The Co interstitial (Co_i) in ordered In0.5Al0.5P in P-4m2 was studied in r²SCAN (remark: a lower state may be missing), where its number of unpaired spins in charge state +2 equals 3, its number of unpaired spins in charge state +1 equals 2, its number of unpaired spins in charge state 0 equals 1, its number of unpaired spins in charge state -1 equals 0.0, its local magnetic moment on the Co atom in charge state +2, within its PAW sphere equals 2.10 μB and its local magnetic moment on the Co atom in charge state +1, within its PAW sphere equals 1.74 μB.

Within r²SCAN, the Li interstitial (Li_i) in Al7BN8 in Cm (atomically ordered alloy) (remark: a lower state may be missing) is found to have a number of unpaired spins in charge state +1 of 0.0, a number of unpaired spins in charge state 0 of 1 and a local magnetic moment on the Li atom in charge state 0, within its PAW sphere of 0.02 μB.